First-principles data

[r²SCAN+rVV10] amorphous SiO2 surface with 4.1 OH groups per nm², band of the antisymmetric Si-C stretch of CH3 bonded to Si (mixed with the rock of CH3 bonded to Si; skeletal bend at Si bonded to two C, N and O; one mode per cell) at the reacting site before the step O-H* + O-SiMe2(NMe2)* → (O)2SiMe2* + HNMe2 (earlier: SiMe2(NMe2)2 binds at O-H and loses NMe2 as HNMe2), cell area 1.5 nm² (remark: such values missed their lab check in r2SCAN+rVV10; one small patch, and a learned potential made the glass): harmonic frequency ω = 807 cm^-1
[PBEsol] bare (-111) surface of monoclinic HfO2, band of the umbrella of CH3 bonded to N (mixed with the antisymmetric deformation of CH3 bonded to N; 2 modes per cell) at the reacting site after the step SiMe3(NMe2) → SiMe3* + NMe2*, cell area 1.3 nm² (remark: such values missed their lab check in r2SCAN+rVV10; the product may have lower forms): ω_harm (intensity-weighted mean) = 1365 cm^-1